First-principles data

compound & theory & Pt Hirshfeld charge (first reactant) [e] & second reactant's reacting Cl–H bond length [Å] & BO_Mayer(Cl–H) of the reacting bond in reactant 2 & charge on the chlorine centre in the second reactant by Hirshfeld partitioning [e] \\
\hline
the gas-phase oxidative addition PtCl2(CO)2 + HCl → PtHCl3(CO)2 & ωB97X-D3(BJ) & 0.33 & 1.28 & 0.99 & -0.13 \\